Within HSE, PbCo₂(HPO₃)₃ (Cm, no. 8) is found to have a theoretical minimum direct band gap of 4.62 eV and a bandgap calculated with spin–orbit coupling (SOC) of 4.48 eV.
Sc₄Mg₃Fe (P4/mmm, no. 123) was studied in r²SCAN, where its EFG V_zz (Fe) equals 1.61 ×10²¹ V/m² and its Fe-site field-gradient asymmetry parameter equals 0.00.
Mg2TiO4 (P4122) was studied in r2SCAN+SOC, where its VB spin splitting equals 0.00 meV and its conduction-band spin splitting Δ_c equals 0.00 meV.
Within r2SCAN+rVV10, Ag₂Te₃ (R3̄m, no. 166) is found to have a 4d orbital population per Ag atom (occupied states) of 9.8, a mean energy of the filled silver 4d states measured from the Fermi level of -4.84 eV, a 5s orbital population per Te atom (occupied states) of 1.9, a mean energy of the filled tellurium 5s states measured from the Fermi level of -11.53 eV, a 5p orbital population per Te atom (occupied states) of 4.3 and a mean energy of the filled tellurium 5p states measured from the Fermi level of -3.16 eV.
Cs₂VCl₄F₂ (C2/m, no. 12) was studied in r2SCAN+U+rVV10, where its hull distance equals 0.0 meV per atom and its theoretical density equals 3.34 g/cm^3.
Within r²SCAN, AlCm₃TiS₇ (P6₃, no. 173) is found to have a shortest Al–S distance of 2.24 Å, a shortest Ti–S distance of 2.52 Å and a shortest Cm–S bond length of 2.81 Å.
YCu₂Zn₄ (I4/mmm, no. 139) was studied in r²SCAN, where its λ at the reflectance dip equals 520 nm and its minimum reflectance of the dip equals 51 %.
RbMgZnCl₅ (C2/c, no. 15) was studied in r2SCAN+rVV10 shifted to the HSE06 gap, where its direct absorption onset at α = 1 μm⁻¹ equals 6.04 eV, its theoretical onset–gap separation (E_onset − E_gap) equals 0.07 eV, its direct absorption onset at α = 10 μm⁻¹ equals 6.65 eV, its direct absorption coefficient at 589 nm equals 0.00 per μm and its limiting efficiency of a 0.5-micrometre-thick solar cell based on the direct absorption spectrum equals 0.0 %.